Calculated properties

At the r2SCAN level, Pd3PtZn4 (Pmmm) shows a states at the Fermi level of 0.28 per eV per atom.
At the r2SCAN level, Ta2NiB2 (P4/mbm) shows a nearest neighbours (B–B) of 1.79 Å, a nearest neighbours (Ni–B) of 2.35 Å and a nearest neighbours (Ta–B) of 2.39 Å.